Task: estimate the DFT (LDA) result for a perovskite-type BaTiO3/BaSnO3 superlattice with (110) interfaces (alternating 2 and 2 cation planes, zero stress) (remark: not checked against measurements).
Answer: energy relative to 0.5 perovskite BaTiO3 + 0.5 perovskite BaSnO3 2.0 meV per formula unit